Q: What does GGA-PBE give for Li2KPS4 (100) (space group I-42m, tetragonal) (thickness t = 16.3 Å)?
A: The E_surf is 0.25 J/m².